PBE+U run on Ca₃FeO₆Rh (R-3c) finished: ΔE_f = -2.5 eV atom⁻¹
PBE+D3(BJ) run on Bi3Te2S (P-3m1), -2.4% biaxial strain in the (0001) plane, other dimensions held finished: ⟨d_NN⟩ = 2.963 angstrom, minimum distance from Bi to its nearest neighbors = 2.751 angstrom, longest Bi–neighbour distance in the first coordination sphere = 3.179 angstrom
PBE run on AlCNbTi (P-3m1), +1.2% axial strain in the [0001] direction finished: volume = 14 Å3/atom
PBEsol run on AsSSe₂Tl₃ (Cm) finished: length of lattice vector a = 7.267 angstrom, unit-cell edge length b = 9.627 angstrom, lattice parameter c = 6.091 angstrom, volumetric mass density = 7.687 g/cm3, ⟨d_NN⟩ = 2.650 angstrom, conventional-cell β = 117.1 °
PBEsol run on Nb₃O₈W (Cmmm), -2% (010) biaxial strain finished: volume = 11 Å3/atom
PET-MAD-S 1.6 (machine-learned potential) run on Co2GaAl (P4/mmm), +1% biaxial strain in the (110) plane (remark: without LO-TO splitting) finished: maximum zone-center phonon frequency (no LO-TO splitting) = 376 cm-1
r2SCAN run on K2ReF4Cl2 (P4/mmm), at 6 GPa finished: electronic DOS in a window of about ±0.2 eV centered on the Fermi energy = 0.299 states/eV per atom, spin polarization near the Fermi level = -14.79 %, maximum site-projected spin moment = 1.889 μB
rev-vdW-DF2 run on GeVCSn (R3m), at 2 GPa finished: mean Fermi velocity ⟨v_F⟩ = 5.086 10⁵ m/s
r2SCAN run on MgO₄Zn₃ (Pm), +0.75% (010) biaxial strain finished: volume = 12 Å3/atom
r2SCAN run on PbZnSSe (Pmm2) (remark: doubtful) finished: electron effective mass = 0.44 m₀
r2SCAN run on Ge₂HfTi (Amm2) (remark: doubtful: it includes the strain energy of another functional's geometry) finished: ΔE_f = -0.5 eV atom⁻¹
PBE+U run on CaFeGeO4 (Pnma) finished: maximum site-projected spin moment = 3.750 μB